Simulation summary

At the r²SCAN level, Fe₃H₂₀Mg₅ in #8 shows a heat of formation of -0.2 eV atom⁻¹.